{"formula": "ScPt7", "sg": "Fm-3m, No. 225", "case": "neutral missing platinum atom (next to 10 Pt and 2 Sc), in the platinum-rich limit, using a cell of 32 atoms", "xc": "SevenNet-l3i5 (machine-learned potential)", "defect formation enthalpy ΔHf [eV]": 1.09}
{"formula": "Sc3Pd12Sb", "sg": "P4/mmm, No. 123", "case": "neutral missing palladium atom (site 5 of 5), 32-atom simulation cell, with respect to the elemental phases", "xc": "GAM", "remark": "doubtful: it includes the strain energy of another functional's geometry", "defect formation enthalpy ΔHf [eV]": 1.67}